Calculated properties

Q: What does r²SCAN on HSE06 geometries give for the Ta-Ca pair (Ta_Zr–Ca_Zr) in baddeleyite (O₂Zr) (charge 0, spin 1/2, about C1 symmetry, nucleus: O with 2 Zr at 2.01 Å and 1 Ca at 2.31 Å, 2.89 Å from the atom with the most spin) (remark: this charge is never the stable one)?
A: The quadrupole coupling eQVzz/h of ¹⁷O is 1.47 MHz and the net spin on the atom (in its Voronoi cell) is 0.039 electrons.

Q: What does r²SCAN on HSE06 geometries give for vanadium on the Hf site in monoclinic HfO₂ [P2₁/c] (charge -1, spin 1, about C1 symmetry, nucleus: O with 1 V at 2.02 Å and 2 Hf at 2.02 to 2.10 Å, 2.02 Å from the atom with the most spin)?
A: The quadrupole coupling eQVzz/h of ¹⁷O is -1.31 MHz and the net spin on the atom (in its Voronoi cell) is 0.014 electrons.